{"compound": "a single Zn adatom at an A step (with a square microfacet) of Rh(111)", "method": "GGA-PBEsol", "remark": "the same calculation in r2SCAN+rVV10 missed its lab check on metal adatoms", "atomic adsorption energy at the ascending step edge, relative to the free atom (negative if bound) [eV]": -2.916}
{"compound": "a single Zn adatom at an A step (with a square microfacet) of Ag(111)", "method": "RPBE", "remark": "the same calculation in r2SCAN+rVV10 missed its lab check on metal adatoms", "atomic adsorption energy at the ascending step edge, relative to the free atom (negative if bound) [eV]": -0.746}
{"compound": "isolated Al adatom at the A step of stepped Ti(0001) (square microfacet)", "method": "GGA-PBEsol", "remark": "the same calculation in r2SCAN+rVV10 missed its lab check on metal adatoms", "atomic adsorption energy at the ascending step edge, relative to the free atom (negative if bound) [eV]": -4.473}
{"compound": "individual Au adatom at the Hf(0001) B-step with triangular microfacets", "method": "GGA-PBEsol", "remark": "the same calculation in r2SCAN+rVV10 missed its lab check on metal adatoms", "atomic adsorption energy at the ascending step edge, relative to the free atom (negative if bound) [eV]": -5.100}